Computed values

We ran HSE06 on an Au-on-Si substitution in zinc blende SiC (3C polytype, charge 0, spin 3/2, about Td symmetry, nucleus: Si with 4 C at 1.85 to 1.89 Å, 3.12 Å from the atom with the most spin, mean of 12 alike) (remark: the isotropic part lacks core polarization) and found that its ²⁹Si a$_{iso}$ is 4.00 MHz and its b(²⁹Si) (A∥ = a + 2b) is -0.25 MHz.
We ran PBEsol on HSE06 geometries on interstitial Cr next to a substitutional Sn dopant in diamond cubic Si (charge +1, spin 5/2, about C2v symmetry, nucleus: Si with 4 Si at 2.32 to 2.36 Å, 4.83 Å from the atom with the most spin, mean of 2 alike) (remark: the isotropic part lacks core polarization) and found that its ²⁹Si a$_{iso}$ is -4.28 MHz and its b(²⁹Si) (A∥ = a + 2b) is -0.52 MHz.